First-principles data

With TASK on r2SCAN geometries, we obtain for heavily gallium-doped 3C-SiC (F-43m, doping concentration 1.5×10²¹ cm⁻³, 3.12% C-site substitution) (periodic charge-neutral doping, pristine r2SCAN lattice constants, SOC not included) (remark: not checked against measurements) a shift on doping of the lowest level into which the conduction band edge splits (minority spin) of -0.151 eV, a spectral weight of the lowest level into which the conduction band edge splits (minority spin) of 31 %, a shift on doping of the second-lowest level into which the conduction band edge splits (minority spin) of 0.141 eV and a spectral weight of the second-lowest level into which the conduction band edge splits (minority spin) of 65 %.

Calculations on a Ga atom (bonded to 4 O at 1.81 to 1.89 Å) in amorphous InGaZnO4 (cooled at 270 K/ps) (defect-free, quenched sample 8) with r2SCAN with semicore states (remark: such values missed their lab check; a learned potential made the glass) yield a quadrupole coupling C_Q of ⁷¹Ga of 16.0 MHz.